DFT results

Calculations on a neutral missing Ga atom (VGa) (site 3 of 3) in Ga3Al5Sb8 [R3m] (48-atom cell, from the pure elements) with DFT (PBEsol) (remark: doubtful) yield an E_f of 2.21 eV. With HSE06 hybrid DFT, we obtain for a neutral Ge vacancy (4-fold site) in La2Rh4AlGe3 [P-4m2] (30-atom cell, from the pure elements) (remark: doubtful: it includes the strain energy of another functional's geometry) an E_f of 1.82 eV.